First-principles data

We ran HSE06 on r2SCAN geometries on an O atom (bonded to 2 In and 2 Zn at 1.96 to 2.25 Å) in amorphous InGaZnO4 of low density (5.53 g/cm³) (defect-free, quenched sample 6) (remark: such values missed their lab check; a learned potential made the glass; the sign means little, as η is near 1) and found that its C_Q(¹⁷O) is 2.03 MHz.